Computed values

[r2SCAN] Bi2N2Th3 [I4/mmm, #139] (remark: the magnetic order is undecided): largest atomic moment = 0.13 μB, magnetisation = 0.01 T, size of the spin polarisation at Fermi level = 44 %, lead of parallel spins over the best other order = 0.0 meV per magnetic atom
[r2SCAN] Co3In2Sn2 [Immm, #71]: formation energy = 0.12 eV per atom
[r2SCAN] Fe8Co2Ga [C2/m], (401) surface: surface energy = 2.42 J/m²
[r2SCAN] RhSrZn3 [P4/nmm, #129]: formation energy = -0.38 eV per atom